Simulation summary

Crystal & Symmetry & Functional & Bulk modulus [GPa] \\
\hline
Ga$_{3}$PdSr$_{2}$ & P-6m2, hexagonal & PET-OMat-S (machine-learned potential) & 39 \\
GaCo & R-3m, rhombohedral & PET-OMAD-S (machine-learned potential) & 181 \\
TaVP$_{2}$ & Imm2, orthorhombic & PET-MAD-S 1.6 (machine-learned potential) & 180 \\
Sb$_{2}$S$_{5}$ & C2/c, monoclinic & DFT-LDA & 37 \\
Cd$_{2}$SrK$_{2}$S$_{4}$ & C2/m, monoclinic & GGA-PBEsol & 26 \\
AgLu$_{3}$O$_{6}$ & P-1, triclinic & GGA-PBEsol & 160 \\
Pd$_{2}$Ca$_{3}$ & Immm, orthorhombic & GGA-PBEsol & 46 \\
Sn$_{2}$Cd$_{2}$As$_{2}$PSb & C2, monoclinic & PET-OMAD-S (machine-learned potential) & 53 \\
Fe3MnCo2 & Cmmm & PET-OMat-S (machine-learned potential) & 131 \\
NbHfC$_{2}$ & R3m, rhombohedral & GGA-PBEsol & 267 \\
Sc$_{4}$N$_{2}$SbTe & P-6m2, hexagonal & GGA-PBEsol & 119 \\
delta-NiIn & Pm-3m & GGA-PBEsol & 138 \\
Ag$_{2}$H$_{6}$N$_{2}$IBr & Pm, monoclinic & GGA-PBEsol & 10 \\
TiNb2Mo & Fm-3m & r2SCAN meta-GGA & 181 \\
Zr$_{2}$TiS$_{3}$Se$_{3}$ & P3m1, trigonal & HSE06+D3(BJ) & 46 \\
TaB4 & P63/mmc & GGA-PBEsol & 270 \\